{"compound": "RuPdZnGa", "space_group": "F-43m", "system": "(110) surface, slab thickness = 8.5 Å", "method": "PET-MAD-S 1.6 (machine-learned potential)", "surface formation energy [J m-2]": 1.75}
{"compound": "BaNi2SnSb", "space_group": "P4/nmm", "system": "(100) surface, 6.8 Å film", "method": "BEEF-vdW", "remark": "doubtful: it includes the strain energy of another functional's geometry", "surface formation energy [J m-2]": 0.75}
{"compound": "SrCuGe", "space_group": "P-6m2", "system": "(11-20) surface, slab thickness = 8.3 Å", "method": "r2SCAN+D3(BJ)+SOC", "remark": "doubtful: it includes the strain energy of another functional's geometry", "surface formation energy [J m-2]": 1.17}
{"compound": "FeIr2Rh", "space_group": "Pmm2", "system": "(110) surface, slab thickness = 6.5 Å", "method": "MACE-MPA-0 (machine-learned potential)", "remark": "not the ground state", "surface formation energy [J m-2]": 2.14}
{"compound": "LaIrSbO", "space_group": "P4/nmm", "system": "(100) surface, slab thickness = 12.6 Å", "method": "DFT (r2SCAN)", "surface formation energy [J m-2]": 1.05}
{"compound": "BaSr2Mg2In2", "space_group": "R-3m", "system": "(11-20) surface, 5.2 Å film", "method": "SG4", "remark": "doubtful: it includes the strain energy of another functional's geometry", "surface formation energy [J m-2]": 0.57}
{"compound": "RhCo", "space_group": "P2/m", "system": "(001) surface, slab thickness = 6.3 Å", "method": "DFT (LDA)", "remark": "doubtful: it includes the strain energy of another functional's geometry", "surface formation energy [J m-2]": 2.74}
{"compound": "BaZrNb2O8", "space_group": "P-3m1", "system": "(10-10) surface, slab thickness = 5.1 Å", "method": "SevenNet-l3i5 (machine-learned potential)", "surface formation energy [J m-2]": 1.58}
{"compound": "Rb3CrH6", "space_group": "Fm-3m", "system": "(110) surface, slab thickness = 12.3 Å", "method": "DFT (r2SCAN)", "surface formation energy [J m-2]": 0.35}
{"compound": "Ag8In3", "space_group": "C2/m", "system": "(110) surface, slab thickness = 7.4 Å", "method": "DFT (LDA)", "remark": "doubtful: it includes the strain energy of another functional's geometry", "surface formation energy [J m-2]": 1.03}
{"compound": "NaAlSe2", "space_group": "I4/mcm", "system": "(100) surface, slab thickness = 3.8 Å", "method": "hybrid DFT (HSE06)", "surface formation energy [J m-2]": 0.14}
{"compound": "ZrTiNb2N4", "space_group": "P3m1", "system": "(11-20) surface, slab thickness = 4.5 Å", "method": "PET-OMat-S (machine-learned potential)", "surface formation energy [J m-2]": 2.17}
{"compound": "Zr3TiAs4", "space_group": "P3m1", "system": "(11-20) surface, slab thickness = 5.6 Å", "method": "hybrid DFT (HSE06)", "remark": "doubtful: it includes the strain energy of another functional's geometry", "surface formation energy [J m-2]": 1.50}
{"compound": "TaCo5Al4", "space_group": "P4/mmm", "system": "(110) surface, slab thickness = 7.9 Å", "method": "MACE-MPA-0 (machine-learned potential)", "surface formation energy [J m-2]": 2.04}
{"compound": "CrRh2Co", "space_group": "I4/mmm", "system": "(100) surface, 3.7 Å film", "method": "DFT-PBEsol", "remark": "doubtful", "surface formation energy [J m-2]": 2.82}
{"compound": "xenotime-type scandium arsenate", "system": "(110) surface, slab thickness = 4.8 Å", "method": "MACE-MPA-0 (machine-learned potential)", "surface formation energy [J m-2]": 0.70}
{"compound": "Ba6PtNi", "space_group": "P-31c", "system": "(10-10) surface, slab thickness = 13.2 Å", "method": "BEEF-vdW", "remark": "doubtful: it includes the strain energy of another functional's geometry", "surface formation energy [J m-2]": 0.40}
{"compound": "Sr2Zn3O5", "space_group": "Immm", "system": "(010) surface, slab thickness = 8.4 Å", "method": "hybrid DFT (HSE06)", "surface formation energy [J m-2]": 0.66}
{"compound": "La4Au2Ag3", "space_group": "P-3m1", "system": "(11-20) surface, slab thickness = 10.2 Å", "method": "MS-PBEl", "remark": "doubtful: it includes the strain energy of another functional's geometry", "surface formation energy [J m-2]": 0.80}
{"compound": "BaIr2B2", "space_group": "I4/mmm", "system": "(101) surface, slab thickness = 11.1 Å", "method": "rSCAN", "remark": "doubtful: it includes the strain energy of another functional's geometry", "surface formation energy [J m-2]": 1.47}
{"compound": "Ru3CuAl8", "space_group": "Immm", "system": "(010) surface, 12.5 Å film", "method": "DFT (r2SCAN)", "surface formation energy [J m-2]": 1.68}
{"compound": "Cs2RhF4Cl2", "space_group": "I4/mmm", "system": "(100) surface, slab thickness = 3.5 Å", "method": "PBEsol+SOC", "remark": "doubtful: it includes the strain energy of another functional's geometry", "surface formation energy [J m-2]": 0.15}
{"compound": "Mg5Zn", "space_group": "P-6m2", "system": "(11-20) surface, slab thickness = 4.7 Å", "method": "DFT (LDA)", "remark": "doubtful: it includes the strain energy of another functional's geometry", "surface formation energy [J m-2]": 0.99}
{"compound": "MoPd7", "space_group": "I4/mmm", "system": "(100) surface, slab thickness = 9.7 Å", "method": "MEAM (force field)", "surface formation energy [J m-2]": 1.82}